r2SCAN+rVV10 predicts that a top Si atom (originally bonded to 3 O and 1 F) carrying 1 H (the surface has 1 F fewer) on amorphous SiO2 surface with an F coverage of 4.1 nm⁻² (1.45 nm² cell) (remark: one patch of a glass that a learned potential made) has a Bader charge of the Si atom of 3.24 e, an outward displacement of the Si atom of 0.03 Å, a length of the Si atom's shortest bond to the surface of 1.62 Å and a number of the Si atom's remaining bonds to the surface of 3.
r2SCAN+rVV10 gives interstitial Si in wurtzite CdS in P63mc (remark: the guest may have taken a host atom's site) a Bader charge of the Si atom (defect charge +4) of 2.67 e.
DFT (r2SCAN) gives Si in an interstitial position in ZnSe (zinc selenide) a Bader charge of the Si atom (defect charge +2) of 0.62 e, a Bader charge of the Si atom (defect charge +1) of 0.52 e, a Bader charge of the Si atom (defect charge 0) of 0.64 e and a Bader charge of the Si atom (defect charge -1) of 0.24 e.
DFT (r2SCAN) predicts that substitutional Si on the Hf site in HfO2 (hafnium oxide) in P42/nmc, no. 137 (remark: this charge state isn't settled) has a Bader charge of the Si atom (defect charge +4) of 3.29 e, a Bader charge of the Si atom (defect charge 0) of 3.30 e and a Bader charge of the Si atom (defect charge -2) of 3.29 e.
DFT (r2SCAN) predicts that substitutional Si on the Ge site in rutile germanium dioxide in P42/mnm, no. 136 has a Bader charge of the Si atom (defect charge 0) of 3.34 e.
DFT (r2SCAN) gives Si on Sc's site in cubic Sc2O3 in Ia-3 (on the 24d site with 6 O neighbours at a mean 2.12 Å) a Bader charge of the Si atom (defect charge +1) of 3.29 e and a Bader charge of the Si atom (defect charge -1) of 2.02 e.
DFT (r2SCAN) gives substitutional Si on the Ti site in anatase titanium dioxide (remark: this charge state isn't settled) a Bader charge of the Si atom (defect charge +4) of 3.34 e, a Bader charge of the Si atom (defect charge +3) of 3.33 e and a Bader charge of the Si atom (defect charge 0) of 3.34 e.
LAK gives substitutional Si_Ti in the a-HfO2-based stack between TiN(001) electrodes, O excess 5.2 nm⁻² (0.9 Å from the electrode's outer plane at interface 1, at a site bonded to 5 N + 1 O, 8.6×10¹³ per cm²) (remark: one site in one model; the defect moves or rebonds away from this site; includes another atom's leaving its site) a Bader charge of the Si atom of 3.26 e.